Computed values

r2SCAN+rVV10 with HSE06 band edges gives Zn vacancy in HgZnSe2 in Pna21 (in the growth that favours it most) a formation energy at the VBM for charge state -2 of 2.26 eV.
HSE06 gives Cl_O in 6H-barium metatitanate (6h site at (0.52, 0.04, 0.25)) (remark: further charges may be stable; The perfect crystal gains by a distortion that a defect or a carrier set off in another calculation, so it is probably unstable at 0 K, and these numbers are for the undistorted form) a (0/+) donor level above the valence band of 3.32 eV and a (0/+) donor level below the conduction band of 0.00 eV.
r²SCAN gives a random alloy of Al0.75Sc0.25F3 in R-3c an average first-neighbour Al–F interatomic distance of 1.81 Å and an average first-neighbour Sc–F interatomic distance of 1.99 Å.
RPA+ on HSE06's orbitals gives diffusion of interstitial H in aluminum(III) oxide (Al2O3) (θ-phase, charge state +1) (remark: this method missed its lab check) a diffusion barrier along [0 1 0] of 0.38 eV.
r²SCAN gives the PrMoO4Br(001) surface in #2 (O-terminated, with Br and Mo beneath) a surface energy γ of 0.48 J/m2.
HSE06 gives Al on Ge's site next to interstitial O in diamond-cubic Ge in Fd-3m (remark: shallow levels aren't counted) a charge state stable across the entire band gap of -1 e.
r²SCAN gives MgV6O15 in #8 a calculated band gap in the semiconducting spin channel of 2.46 eV.
HSE06 gives the (011) surface of Al2SnS4 in Cccm (ending in 2 S over Al, from the bulk band edges) an electron affinity (EA) of 3.97 eV.
r2SCAN with HSE06 band edges gives F_i in ferroelectric orthorhombic hafnium(IV) oxide (at the allowed chemical potentials that minimize its formation energy) a formation energy at the VBM for charge state 0 of 2.61 eV and a formation energy at the VBM for charge state -1 of 4.04 eV.
r2SCAN+rVV10 gives the SrCa8Sb6(0001) surface in #148 (terminated by 3 Ca, with 3 Sb beneath) an outward shift δz of outer Ca atoms with respect to mid-slab of -0.12 Å.
r2SCAN with HSE06 band edges gives H_i in tricalcium orthophosphate (Ca3(PO4)2) in #166 (at the allowed chemical potentials that minimize its formation energy) a formation energy at the VBM for charge state +1 of -1.82 eV and a formation energy at the VBM for charge state -1 of 7.41 eV.
r2SCAN+rVV10 with HSE06 band edges gives Cu2ZrTe3 in #12 a Fermi-level limit for hole doping measured upward from the top of the valence band of -0.68 eV and an n-type doping limit (E_CBM − EF) of -0.02 eV.
r²SCAN gives the La2CuSbS5(100) surface in #46 (terminated by a half layer of LaSbS, with 2 S beneath, from the bulk band edges) an electron affinity (EA) of 3.08 eV.
r2SCAN with HSE06 band edges gives As_Si in BeZnSi2P4 in #82 (Wyckoff position 2d (0, 0.5, 0.75), growth conditions most favorable for the defect) a formation energy at the VBM for charge state +1 of -0.05 eV, a formation energy at the VBM for charge state 0 of 1.52 eV and a formation energy at the VBM for charge state -1 of 3.50 eV.
r²SCAN gives Mo_In-Hf_In in bixbyite diindium trioxide (remark: Hf_In–Mo_In(+4) may not be converged) a binding energy of the complex (energy cost of separating the pair) for Hf_In^+ + Mo_In^3+ -> (Hf_In–Mo_In)^4+ of -0.93 eV.
r²SCAN predicts that a random mixed crystal of V3.75Mn1.25SiB2 in #140 has a formation energy from the elements of -0.64 eV per atom.
r²SCAN predicts that the YPdIn(11-20) surface in #189 (terminated by 2 In, with 3 Pd beneath) has a WF of 3.95 eV.
r2SCAN with HSE06 band edges predicts that V_O in MoTeO6 in #148 (remark: further charges may be stable) has a (0/2+) transition level above the valence band of 1.81 eV and a (0/2+) transition level below the conduction band of 1.06 eV.
r2SCAN with HSE06 band edges predicts that V_Nb in KNbS2 in #194 (remark: further charges may be stable) has a (-/0) acceptor level above the valence band of 0.23 eV, a (-/0) acceptor level below the conduction band of 1.05 eV, a (2-/-) double acceptor level above the valence band of 0.91 eV and a (2-/-) double acceptor level below the conduction band of 0.37 eV.
r2SCAN+rVV10 predicts that the ordered In0.125Ga0.875Sb(100) surface in #216 (terminated by a half layer of Ga, with 4 Sb beneath) has a surface energy γ of 0.81 J/m2.
r2SCAN with HSE06 band edges gives Y vacancy in LuYO2(O2) in Cm (in equilibrium with the phases into which the crystal would decompose) (remark: further charges may be stable) an E_form (EF at midgap) of 0.34 eV.
r²SCAN predicts that NaLuPd6O8 in #200 has a formation energy from the elements of -1.25 eV per atom.
r2SCAN+rVV10 with HSE06 band edges predicts that V_K in K5AgO2S in #123 (under growth conditions most conducive to the defect, on the 1a site at (0, 0, 0)) (remark: further charges may be stable) has an E_form (EF at midgap) of 0.95 eV.
r²SCAN predicts that the (101) surface of BaPr2MnS5 in I4/mcm (ending in S over BaMn, from the bulk band edges) (remark: 4f levels left out) has a VBM depth below vacuum of 4.44 eV.
r²SCAN gives V_Co^0 in TiCoSi in #62 (Co-rich growth conditions) an unrelaxed defect formation energy of 2.36 eV and a variation of the total magnetic moment of -2.7 Bohr magnetons.
r2SCAN with HSE06 band edges gives Ga vacancy in Sc3Ga5O12 in Ia-3d (site 24d at 0.38 0 0.25) a (2+/3+) triple donor level above the valence band of 0.97 eV, a (2+/3+) triple donor level below the conduction band of 4.47 eV, a (+/2+) double donor level above the valence band of 1.59 eV, a (+/2+) double donor level below the conduction band of 3.85 eV, a (3-/+) transition level above the valence band of 2.11 eV and a (3-/+) transition level below the conduction band of 3.34 eV.
r²SCAN gives the Ca10(PO4)6Te(01-11) surface in #147 (O-terminated, with Ca and O beneath, from the bulk band edges) an electron affinity (EA) of 0.66 eV.
r2SCAN with HSE06 band edges predicts that K_Ba in Ba2Sn in #62 (4c site (0.02, 0.25, 0.18), most favorable growth conditions for this defect) has an E_form (EF at midgap) of 0.28 eV.
r²SCAN gives the La4Pd3Ga(001) surface in #25 (La-terminated, with Pd, Pd, La and La beneath) a WF of 2.53 eV.
r2SCAN+U gives a random mixed crystal of MgAl1.25V0.75O4 in #141 an average first-neighbour V–O interatomic distance of 2.02 Å and an average first-neighbour Al–O interatomic distance of 1.92 Å.
r2SCAN with HSE06 band edges gives Na_Sr in monazite-type strontium selenate a (-/0) acceptor level above the valence band of 1.59 eV and a (-/0) acceptor level below the conduction band of 4.37 eV.
HSE06 predicts that P_S in InGeS3 in #162 has a (0/+) donor level above the valence band of 0.74 eV, a (0/+) donor level below the conduction band of 1.17 eV, a (-/0) acceptor level above the valence band of 0.76 eV and a (-/0) acceptor level below the conduction band of 1.16 eV.